First-principles data

Q: What does PET-OMat-S (machine-learned potential) give for the (11-20) facet of rhombohedral PbSnSe2 (lead tin selenide) (R-3m) (slab thickness = 10.6 Å)?
A: The surface energy σ is 0.37 J m-2.

Task: estimate the HISS result for the (100) facet of orthorhombic NbSiC2 (Pmn2_1) (slab thickness = 6.3 Å) (remark: doubtful: it includes the strain energy of another functional's geometry).
Answer: surface energy σ 2.00 J m-2

Q: What does HSE06 give for the (100) facet of tetragonal uranium disilicide (I4_1/amd) (slab thickness = 3.8 Å) (remark: doubtful: it includes the strain energy of another functional's geometry)?
A: The surface energy σ is 1.73 J m-2.

Task: estimate the HSE06 result for the (001) facet of orthorhombic W-Ir-Al compound WIr2Al8 (Immm) (slab thickness = 11.0 Å) (remark: doubtful: it includes the strain energy of another functional's geometry).
Answer: surface energy σ 2.00 J m-2

Q: What does PET-OMAD-S (machine-learned potential) give for the (100) surface of Ba5Se4Te (Immm) (7.0 Å film)?
A: The surface energy σ is 0.63 J m-2.

Task: estimate the PBEsol result for the (11-20) surface of YRh2PdGa4 (R-3m) (10.5 Å film).
Answer: surface energy σ 1.45 J m-2

Q: What does HSE06 give for the (100) facet of tetragonal Hf-Al compound Hf3Al2 (P4_2/mnm) (slab thickness = 15.0 Å) (remark: doubtful: it includes the strain energy of another functional's geometry)?
A: The surface energy σ is 2.13 J m-2.

Q: What does PET-MAD-S 1.6 (machine-learned potential) give for the (110) surface of Ba2LaAu (P4mm) (8.3 Å film)?
A: The surface energy σ is 0.43 J m-2.

Q: What does PBEsol+D3(BJ) give for the (110) surface of LiAlO2 (I41/amd) (8.2 Å film) (remark: doubtful: it includes the strain energy of another functional's geometry)?
A: The surface energy σ is 2.93 J m-2.

Q: What does PBEsol give for the (11-20) facet of rhombohedral Co-Cu-Al compound CoCuAl3 (R3m) (slab thickness = 5.5 Å)?
A: The surface energy σ is 1.36 J m-2.

Task: estimate the N12-SX result for the (110) facet of cubic MgCuP (magnesium copper phosphide) (F-43m) (slab thickness = 10.2 Å) (remark: doubtful: it includes the strain energy of another functional's geometry).
Answer: surface energy σ 0.82 J m-2

Task: estimate the BEEF-vdW result for the (100) surface of SrPdZnGa2 (I-4m2) (8.7 Å film) (remark: doubtful: it includes the strain energy of another functional's geometry).
Answer: surface energy σ 0.81 J m-2

Q: What does r²SCAN+rVV10 give for the (100) facet of tetragonal La4CoTe2 (lanthanum cobalt telluride) (I4/mmm) (slab thickness = 7.3 Å) (remark: doubtful: it includes the strain energy of another functional's geometry)?
A: The surface energy σ is 0.74 J m-2.

Task: estimate the r2SCAN result for the (110) facet of CsCl-type LaAg (Pm-3m) (slab thickness = 13.3 Å).
Answer: surface energy σ 0.82 J m-2

Q: What does r²SCAN+SOC give for the (110) facet of orthorhombic Zr-Ru-In compound ZrRuIn (Cmcm) (slab thickness = 8.1 Å) (remark: doubtful: it includes the strain energy of another functional's geometry)?
A: The surface energy σ is 1.72 J m-2.

Task: estimate the LDA result for the (100) facet of tetragonal Zr2PtSi2 (zirconium platinum silicide) (P4/mbm) (slab thickness = 12.7 Å) (remark: doubtful: it includes the strain energy of another functional's geometry).
Answer: surface energy σ 2.28 J m-2

Q: What does PBEsol give for the (100) facet of tetragonal Zr-Au compound ZrAu2 (I4/mmm) (slab thickness = 8.9 Å)?
A: The surface energy σ is 2.01 J m-2.

Task: estimate the PBEsol+D3(BJ) result for the (100) facet of orthorhombic Ga2AlN2P (Imm2) (slab thickness = 6.8 Å) (remark: doubtful: it includes the strain energy of another functional's geometry).
Answer: surface energy σ 1.63 J m-2

Q: What does MACE-MPA-0 (machine-learned potential) give for the (100) facet of tetragonal Lu-Cu-In compound Lu2Cu2In (P4/mbm) (slab thickness = 10.9 Å)?
A: The surface energy σ is 1.12 J m-2.

Q: What does HSE12s give for the (101) facet of tetragonal Ni-Fe compound NiFe (I4_1/amd) (slab thickness = 12.5 Å) (remark: doubtful: it includes the strain energy of another functional's geometry)?
A: The surface energy σ is 1.27 J m-2.

Q: What does PBEsol give for the (100) surface of TiNb3C2N2 (I4/mmm) (10.9 Å film)?
A: The surface energy σ is 1.57 J m-2.

Task: estimate the HSE06 result for the (110) surface of Tl5BiTe4 (C2/m) (8.8 Å film).
Answer: surface energy σ 0.18 J m-2

Task: estimate the WC result for the (11-20) facet of rhombohedral Rb2K2BeAs2 (rubidium potassium beryllium arsenide) (R-3m) (slab thickness = 14.2 Å) (remark: doubtful: it includes the strain energy of another functional's geometry).
Answer: surface energy σ 0.37 J m-2

Task: estimate the r²SCAN+SOC result for the (11-20) facet of hexagonal YCuSi (yttrium copper silicide) (P-6m2) (slab thickness = 12.2 Å) (remark: doubtful: it includes the strain energy of another functional's geometry).
Answer: surface energy σ 1.69 J m-2